crystal, space group, case, functional, remark, result
subsurface interstitial N under the Mo/Si-terminated tetragonal MoSi2(110) surface, -, "1.9 N atoms/nm², most stable site 2.15 to 4.3 Å deep", r2SCAN+rVV10 on rescaled rev-vdW-DF2 geometries, the same calculation in rev-vdW-DF2 missed its lab check on pure metals, "energy change on absorbing one nitrogen atom from NH3 gas, leaving 3/2 H2 in the gas phase (negative if energy is released) 3.67 eV; relative energy (on-surface nitrogen taken as zero) 4.13 eV"
Cl diffusion along the Σ13 (510)[001] symmetric tilt grain boundary in fcc Cu, -, -, RPBE, the same calculation in r2SCAN missed its lab check, solute segregation energy from the preferred site in bulk copper (negative for binding) -1.47 eV
gaseous MnCl(CO)3, -, name: tricarbonylchloromanganese, G0W0@ωB97X-D3(BJ)//ωB97X-D3(BJ), not checked against measurements, "vertical ionization energy from occupied level 7 (counted from the HOMO, degenerate levels as one) 16.8 eV; vertical ionization energy from occupied level 8 (counted from the HOMO, degenerate levels as one) 17.3 eV; vertical ionization energy from occupied level 9 (counted from the HOMO, degenerate levels as one) 19.4 eV; vertical ionization energy from occupied level 10 (counted from the HOMO, degenerate levels as one) 20.1 eV; vertical ionization energy from occupied level 11 (counted from the HOMO, degenerate levels as one) 24.2 eV; vertical ionization energy from occupied level 12 (counted from the HOMO, degenerate levels as one) 35.4 eV"
reaction Ta(CH3)3Cl2* + H* → Ta(CH3)3Cl* + HCl* on Si-terminated TaSi2(10-12) precovered with 13.8 H per nm², -, cell cross-section 1.53 nm^2, r2SCAN+rVV10//rev-vdW-DF2, "the same calculation in rev-vdW-DF2 missed its lab check on clean surfaces' barriers; the layer rearranges into a higher form than its reference, and a lower one may exist; it binds differently on the clean surface", "transition-state destabilisation relative to the clean surface, both energies referenced to the gas (positive = less stable) 1.69 eV"
w-aluminum nitride, -, "Ca_Al–Ca_Al complex, charge +1, spin 3/2, about C1 symmetry, nucleus: Al with 4 N at 1.86 to 1.90 Å, 3.92 Å from the atom with the most spin", r2SCAN on HSE06 geometries, the ground state is unsure, quadrupole coupling constant CQ(²⁷Al) 5.81 MHz; net unpaired spin inside the atomic Voronoi polyhedron -0.006 electrons
amorphous In-Ga-Zn-O (In:Ga:Zn = 2:3:1), -, "O atom (of a hydroxyl; neighbours Ga at 1.91 Å (which has 5 O), In at 2.16 Å (6 O); H at 0.979 Å; 0.98 Å from the defect) at interstitial H (charge +1; as a hydroxyl; nearest metals Ga at 2.4 Å, Ga at 2.7 Å, In at 2.7 Å, Zn at 2.8 Å and Ga at 2.9 Å), smeared by 1 eV, energy axis anchored to the peak position measured for ZnO", r2SCAN with a full core hole, such values missed their lab check; a learned potential made the glass, O K-edge XANES onset energy at σ = 0.25 Mb 533.81 eV; centroid energy of the O K-edge absorption spectrum between 528 and 548 eV 539.54 eV; O K-edge XAS peak position (1st of 3 peaks) 535.9 eV; O K-edge absorption peak energy (2nd of 3 peaks) 538.4 eV; O K-edge absorption peak energy (3rd of 3 peaks) 544.6 eV
amorphous In-Ga-Zn-O (In:Ga:Zn = 1:4:1), -, "O atom (bonded to 3 Ga at 1.83 to 1.90 Å), sample 5, generated by quenching, no defect introduced", DFT (r2SCAN), such values missed their lab check; a learned potential made the glass, ¹⁷O QCC (C_Q) 5.61 MHz; quadrupole asymmetry parameter η 0.25
amorphous In-Ga-Zn-O (In:Ga:Zn = 4:1:1), -, "O atom (bonded to 1 In, 1 Ga and 1 Zn; 3.70 Å from the defect) at an O vacancy (charge 0; the missing O was bonded to 2 In, 1 Ga and 1 Zn; nearest metals Zn at 1.7 Å, Ga at 1.7 Å, In at 2.4 Å, In at 2.4 Å and Ga at 3.3 Å)", LAK on r2SCAN geometries, such values missed their lab check; a learned potential made the glass, ¹⁷O QCC (C_Q) 5.09 MHz
orthorhombic Hf0.5Zr0.5O2(100) film on an amorphous SiO2 substrate, -, "O vacancy with added 2 H (charge +2; at the interface; nearest its centre are H at 1.2 Å, O at 1.9 Å and H at 2.1 Å) in a stack", PBEsol on HSE06 geometries, atoms' shifts narrowly missed their lab check; one small model of the interface; the alloy is an ordered stand-in, "defect-induced initial-state O 1s core-level shift for one atom 3.1 Å from the defect center 0.72 eV; initial-state O 1s core-electron binding energy shift (ΔCEBE) induced by the defect on one atom lying 3.4 Å from its centre, the lower in value of 2 classes at that radius 0.39 eV; initial-state O 1s core-level shift (CLS) in binding energy due to the defect for a single atom at 3.4 Å from its centre (higher in value of 2 inequivalent sites there) 0.55 eV; defect-induced initial-state O 1s core-level shift for one atom 3.8 Å from the defect center 0.52 eV; defect-induced initial-state O 1s core-level shift for one atom 4.0 Å from the defect center 0.58 eV; defect-induced initial-state O 1s core-level shift for one atom 4.7 Å from the defect center 0.49 eV"
amorphous SiO2 with a surface OH density of 4.1 nm⁻², -, "surface O atom (bonded to Si, and to V of the adsorbate; accepting an H bond from O; 0.6 Å below the adsorbate-free surface's top heavy atom; one of 2 alike) beside the adsorbed product of the step O-H* + O-VO(OiPr)2* → (O)2VO(OiPr)* + iPrOH (earlier: VO(OiPr)3 binds at O-H and loses OiPr as iPrOH), 0.69 nm⁻² coverage", r2SCAN+rVV10, "one small patch, and a learned potential made the glass; the surface is metastable, as it has a lower form; the product may have lower forms", bond distance R(O–Si) 1.64 Å; length of the O-V bond to the adsorbed species 1.82 Å; H···A distance as acceptor A in O–H···A 1.79 Å
cubic indium(III) oxide, -, "Te_O, spin-polarized, total moment 0 μB at charge state +2 and 1 μB at charge state +1", HISS, one charge is never the lowest (negative U); the host also self-traps holes; such values missed their lab check, photoluminescence linewidth at 0 K for recombination of a valence-band hole with the defect in charge state +1 0.50 eV
amorphous In-Ga-Zn-O (In:Ga:Zn = 3:1:1), -, "O atom (bonded to 3 In and 1 Zn; to 3 In without the defect; 2.22 Å from the defect) at an O vacancy with one H 3.9 Å away (charge +1; as H on metal; the missing O was bonded to 1 In and 3 Zn; the metals nearest to the vacant site are Zn at 2.0 Å, Zn at 2.1 Å, Zn at 2.4 Å, In at 2.5 Å and In at 3.0 Å)", DFT (r2SCAN), "not checked against measurements; a learned potential made the glass; without the cell's charged background, about 0.2 eV higher per unit of positive charge; with the core hole its sign may differ", initial-state contribution to the O 1s binding energy shift from the average over O atoms in the defect-free film 0.50 eV; defect-induced initial-state shift in the O 1s binding energy of the same atom 0.47 eV
MgZnO2 (Pmc21) with H on 1.56% of the O sites (6.6×10²⁰ cm⁻³), -, "ordered alloy, periodic array of neutral dopants, site beside 2 Mg and 2 Zn, at the undoped r2SCAN lattice, site symmetry m, no spin-orbit coupling", DFT (r2SCAN), "not checked against measurements; another form is close in energy, and other methods may prefer it", EV(doped) − EV(undoped) with the host cores aligned -0.015 eV; spectral weight retained by the valence band edge 92 %; H share of the VB edge 0.0 %; doping-induced conduction band edge shift (aligned at the host cores) 0.083 eV; spectral weight retained by the conduction band edge 97 %; CBM weight on H 1.4 %
the aqueous cleavage of the Si-H bond of Si(SiH3)F2-H (a cluster model of silicon) by OH⁻ with N(CH3)4⁺, -, "3 further explicit waters, etchant at 1 mol/L, its parts already together, associative path", LC-ωPBE-D3(BJ)/SMD//B3LYP-D4, "this method missed its lab check; in ωB97M-V/SMD it lies below a neighboring minimum, so is no barrier from that side", ΔG‡ of TS3 (step with 2 H transfers) with respect to the separated reactants at 25 °C 3.0 kJ mol⁻¹
reaction Ta((CH3)3CN)(N(CH3)2)2(NH2)* → Ta((CH3)3CN)(HN(CH3)2)(N(CH3)2)(NH)* on N-terminated ε-TaN(10-11), -, -, harmonic transition-state theory on RPBE//rev-vdW-DF2, "the barrier may be far too high, as the path may not begin at the reactant's lowest pose", log10(kf/s⁻¹) at 200 °C -0.9; log10(kf/s⁻¹) at 300 °C 1.5; log10(kf/s⁻¹) at 400 °C 3.3
amorphous gallium zinc oxide with an atomic Ga:Zn ratio of 1:5, -, "Ga atom (bonded to 4 O at 1.83 to 1.85 Å), sample 3, generated by quenching, no defect introduced", HSE06 on r2SCAN geometries, such values missed their lab check; a learned potential made the glass, ⁷¹Ga C_Q 12.1 MHz
β-PbF2(111) surface, -, "top Pb atom (originally bonded to 7 F) carrying 1 py (py = pyridine), 1.35 nm^2 surface supercell", r2SCAN+rVV10, -, "Bader charge on Pb 1.59 e; total ligand charge from Bader analysis 0.06 e; outward displacement Δz of the lead atom 0.03 Å; d_min(Pb–surface) 2.46 Å; CN of Pb to the surface (remaining bonds, excluding ligands) 4"
α-aluminum oxide, -, "N_O–Y_Al complex, q = +1, point group C1", HSE06 at r2SCAN's lattice, -, length of the defect's N-O bond 1.528 Å
"near-interfacial V_O defect with one N atom added, a-HfO2 on a-SiO2", -, 0.3 Å into the a-HfO2 from interface 1, hybrid DFT (HSE06), one site in one model; shallow levels aren't counted, thermodynamically stable charge state with EF at the valence band maximum of amorphous HfO2 2 e; stable charge state at the CBM of amorphous HfO2 -1 e
PZO, "Pbam, orthorhombic", "Al_Pb, 4h Wyckoff site, 8 O neighbours, mean distance 2.73 Å", DFT (r2SCAN), -, Bader charge of the Al atom in charge state -1 2.55 e
first activated complex formed as HF splits the germanium–silicon bond of Ge(OH)F2-SiH3 (a cluster mimicking SiGe) in aqueous solution, -, "3 further explicit waters, etchant at 1 mol/L, associative path; at this point: Ge-F forms and H transfer", B3LYP-D4/C-PCM, -, germanium–silicon separation along the bond to the leaving group 2.391 Å; imaginary frequency magnitude 113 1/cm; Ge-F distance (forming bond) 2.441 Å; angle between the forming bond and the leaving-group bond 77 deg
gas-phase dissociative electron attachment e⁻ + Ti(SiMe3)(OMe)3 → Ti(OMe)3⁻ + SiMe3, -, -, r2SCAN-D4//ωB97X-D3(BJ), not checked against measurements, thermochemical onset at 0 K 2.05 eV
B out-diffusion at the Si-terminated C49-TiSi2(021) surface, -, "axes a < c < b, 1.2 B atoms/nm², from its most stable site 2.37 to 4.73 Å deep to that up to 2.37 Å deep", rev-vdW-DF2, not checked against measurements; the real surface would probably be partly covered by its own adatoms; a host atom moved far off its site; the saddle leads to a state with a displaced host atom, zero-point-exclusive overall barrier height 1.21 eV; zero-point vibrational energy (ZPVE) correction to the barrier height -0.02 eV; pre-exponential factor at 300 °C 6.9e+12 s⁻¹
Mo3Si, Pm-3n, "Sb on Mo's site, rich limits set by the pure elements or spontaneous vacancies, ignoring other compounds", DFT (r2SCAN), not checked against measurements, "Sb impurity formation energy in the Mo-rich limit, referenced to bulk Sb 3.69 eV; Sb impurity formation energy in the Si-rich limit, referenced to bulk Sb 3.25 eV"
monoclinic HfO2, P21/c, "W on Hf's site next to Y on Hf's site, charge 0, spin 1/2, about C1 symmetry, nucleus: Y with 7 O at 2.16 to 2.35 Å, part of the defect, 3.31 Å from the atom with the most spin", DD-PBE0 on HSE06 geometries, hardly checked against measurements for such a metal; the isotropic part lacks core polarization, isotropic HFCC of ⁸⁹Y -4.12 MHz; ⁸⁹Y uniaxial hyperfine constant (A∥ − a_iso)/2 -0.34 MHz
NiI2(ads) on NiAl(100) with Al termination, -, -, detailed balance with unit sticking on RPBE//rev-vdW-DF2, the same calculation in rev-vdW-DF2 missed its lab check on binding energies, log10 of the desorption rate constant in s⁻¹ at 200 °C -27.5; log10 of the desorption rate constant in s⁻¹ at 300 °C -19.7; log10 of the desorption rate constant in s⁻¹ at 400 °C -14.2
Ge(001)-(2×1) with all other surface sites capped by H, -, "reaction NH3(g) → NH2* + H* (dissociative adsorption; NH2 goes to the Ge atom and H to the Sn atom) at the two atoms of one dimer (bare Ge and bare Sn), periodic surface cell, 2.56 nm²", rev-vdW-DF2//r2SCAN+rVV10, r2SCAN+rVV10 missed its lab check on barriers, activation barrier relative to the adsorbed state 1.62 eV; TS energy vs. separated reactants 0.64 eV; energy barrier of the reverse step 1.01 eV
"thermal ALD of ZrAl3 on Al-terminated D023-ZrAl3(110) from Zr(N(CH3)2)4, then AlI3, then H2", -, "doses: 10 Pa for 2 s then 100 Pa for 10 s then 100 Pa for 10 s, with 5 s purges", a mean-field microkinetic model on rev-vdW-DF2 (worse than guessing on published processes), "this model missed its lab check; growth from the precursor alone may be false; the model has no sink for the precursor's carbon, so any that stays limits growth; saturation is unsure, as dense layers rebuild the surface; no growth of ZrAl3, with solid ZrN favoured; that may be false, as this functional puts deposition too far uphill; not yet steady", net Al gain per ALD cycle at a substrate temperature of 100 °C -0.0097 atoms/nm²; net Zr gain per ALD cycle at a substrate temperature of 100 °C 0.0056 atoms/nm²
rock-salt magnesium oxide, -, "O_i, spin-polarized, total moment 1 μB at charge state +1 and 0 μB at charge state 0", DFT (r2SCAN), such values missed their lab check, "effective vibrational energy ħΩ of the charge +1 state along the +1/0 configuration coordinate 47 meV; Franck–Condon shift dFC in charge state 0, from the geometry of charge state +1 0.95 eV; Huang–Rhys factor in charge state 0, starting from the geometry of charge state +1 13; effective vibrational energy ħΩ of the charge 0 state along the +1/0 configuration coordinate 63 meV; emission bandwidth at 0 K for electron capture by a center of charge +1 0.64 eV"
gaseous Al(SiMe3)Cl, -, name: chloro(trimethylsilyl)aluminium, binary-encounter-Bethe (BEB) theory on Hartree-Fock orbitals with an ωB97M-V threshold, this method missed its lab check, maximum total EI cross section 18.7 Å²
4H-silicon carbide, -, "B_C–V_Si complex, on the hexagonal site of Si and the quasi-cubic site of C, magnetic moment 1 μB at charge 0 and 2 μB at charge -1, metastable configuration at charge 0", HISS, the same atoms are lower as another defect; may be a broken-symmetry spin state, mass-weighted displacement ΔQ between charge states 0 and -1 0.92 amu^½ Å; ΔR_max between charge states 0 and -1 0.17 Å
"wurtzite ZnO, clean (10-10) surface", -, "ordered monolayer of the phosphonic acid C6H7O3P (R-PO(OH)2 → RPO3H* + H*, R = phenyl, H* on a surface anion), 3.98 molecules/nm², 2 per cell", rev-vdW-DF2, "this kind of calculation missed its lab check; such tilts were far too large; protons moved, so the layer isn't quite the equation's product", mean polar angle of the tail axes w.r.t. the surface normal 20 deg